DFT results

CsRbHfF4Br2 (space group Cm) (1 + 1 superlattice) was studied in DFT-HSE06 (remark: doubtful: it relaxed to a cell whose proportions differ from the given one's by over 8%), where its volume per atom equals 28.5 Å³ per atom. Ca2PN3 (space group Cmc21, #36) was studied in DFT-PBEsol, where its volume per atom equals 13.6 Å³ per atom. Within PET-OMat-S (machine-learned potential), Hf2Zr2RuRh3 (space group Amm2, #38) (1/1 superlattice) is found to have an elastic Debye temperature θD of 294.0 K. Sr2MgH6 (space group P-3m1, #164) was studied in DFT-PBEsol, where its volume per atom equals 11.7 Å³ per atom.